Computed values

GeSb2Se2Te2 (R3m, rhombohedral), two-dimensional crystal, 2 layers | HSE06 (remark: doubtful: the gap is so narrow that the bands may be crossed or inverted) | calculated band gap: 0.1 eV
Pb3SnMgSe3Te2 (Cm, monoclinic) | SevenNet-0 (machine-learned potential) (remark: doubtful: the cell and its end members may not have kept one structure) | energy of mixing from MgPb4Se3Te2 and MgSn4Se3Te2 in the Cm structure: -0.591 meV/atom
NbSeTe (P3m1, trigonal), Nb_{i}^{0} center, 36-atom cell, from the pure elements | PET-OMAD-S (machine-learned potential) (remark: doubtful: it includes the strain energy of another functional's geometry) | defect formation energy: -0.5 eV
Zn2MgHgS2Se2 (Ima2, orthorhombic) | PBEsol | mean electron mass: 0.11 electron masses
CuAuSb (Pmm2, orthorhombic), Sb_{i}^{0} center, 24-atom cell | PBE | density of states within about 0.4 eV of the Fermi level: 0.338 states/eV per atom
S (P3121) | PBE+D3(BJ) | calculated widest gap near the Fermi level: 1.897 eV | calculated gap between filled and empty levels: 1.897 eV [experiment: S (Fddd): band gap = 2.65 eV (direct)]
SnAlN2Br (I-4m2, tetragonal) | PBEsol | bulk modulus: 120 GPa
SnMn3 (P63/mmc, hexagonal), (0001) facet, 4.3 Å film | LDA (remark: doubtful: it includes the strain energy of another functional's geometry) | surface energy: 2.4 J/m²